compound	system	method	remark	result
bare Ru(0001)	surface Ru atom (bonded to H and 9 Ru; level with the adsorbate-free surface's top heavy atom; one of 2 alike) beside the adsorbed product of the step NH3 → NH2* + H* (NH3 dissociates at a bond to H), coverage 0.99 per nm²	r2SCAN on r2SCAN+rVV10 geometries	the product may have lower forms	Q<sub>Bader</sub> of Ru (ground state) 0.01 e; atoms-in-molecules (AIM) charge on Ru with the core vacancy present and its charge counted -0.27 e
AbbA CbA-stacked antiparallel heterobilayer of HfSe<sub>2</sub> on GaSe	bottom-up stacking notation, uppercase anions, strained into a commensurate 1×1 cell	HSE06-D3(BJ) on r2SCAN+rVV10 geometries	not checked against measurements	electrostatic potential offset between vacuum plateaus (top minus bottom) -17.8 mV
amorphous HfO2 with 6.7 OH per nm², after adsorbing 6.7 HF per nm²	reaction HF(g) → HF(surface, split or whole), 1.20 nm² cell	RPBE//r2SCAN+rVV10	not checked against measurements; a rebuilt layer, which a real surface needn't reach; one patch of a glass that a learned potential made	average ΔE of reaction over the coverage range from zero to the present coverage -0.87 eV; avg. reaction energy, initial coverage 5.0 nm⁻², final coverage as stated -0.84 eV
single Pd atom on free-standing ML h-BN with an B-rich 5-7 tilt grain boundary (B-B bonds, misorientation 21.8°)	-	r2SCAN+rVV10	not checked against measurements	ΔE‡ for downward passage through the sheet, relative to the landing site on the upper face 3.75 eV; E<sub>b</sub>(bottom→top) through the sheet, referenced to the landing site 3.47 eV